Within hybrid DFT (HSE06), Ca7Ag24LiF48 (Cm) is found to have a theoretical bandgap energy of 0.53 eV. Zr11ScLiO23 (P1) was studied in hybrid DFT (HSE06), where its theoretical bandgap energy equals 2.10 eV. A (10-10)-oriented surface of titanium phosphide (P6_3/mmc) was studied in the study of adsorption in HSE06 (starting from r²SCAN's structures), where its H adsorption energy (HSE06) equals -0.47 eV, its E_ads of CO (HSE06) equals -0.89 eV and its HSE06 adsorption energy of H relative to that of CO equals 0.42 eV. PbPd5As (P4/mmm) was studied in DFT (r2SCAN), where its net spin moment equals 0.00 μB/atom. Within hybrid DFT (HSE06), CsOH·3H2O (P2_1/c) is found to have a theoretical bandgap energy of 6.51 eV. HfY2Ca2Si3O13 (P2_1/m) was studied in DFT (r2SCAN), where its theoretical bandgap energy equals 5.66 eV. Mn6MgGe6 (Cmmm) was studied in DFT (r2SCAN), where its ρ equals 6.69 g/cm3, its formation energy with respect to competing phases equals 57 meV per atom, its E_coh equals 3.54 eV/atom and its density of states at the Fermi energy equals 0.37 per eV per atom. Within DFT (r2SCAN), Nb8Li23O32 (Cm) is found to have a B0 of 96 GPa. A (0001)-oriented surface of CuCo2Te (P-3m1) (slab: large) was studied in RPBE, where its adsorption energy of atomic hydrogen at the GGA-RPBE level equals 0.56 eV, its RPBE Ead(CO) equals -0.75 eV and its RPBE-calculated ΔE_ads(H) − ΔE_ads(CO) equals 1.31 eV. Within the study of adsorption in HSE06 (starting from r²SCAN's structures), the (001) surface of Ba4WO7 (P21) (remark: at this coverage) is found to have a H adsorption energy (HSE06) of 0.22 eV. Zr2Hf3Si4 (P4_12_12) was studied in DFT (r2SCAN), where its atomic volume equals 18.0 A^3/atom. Within DFT (r2SCAN), NiZn4 (Im-3m) is found to have a ρ of 6.54 g/cm3, a formation energy with respect to competing phases of 131 meV per atom, an E_coh of 2.16 eV/atom and a density of states at the Fermi energy of 0.22 per eV per atom.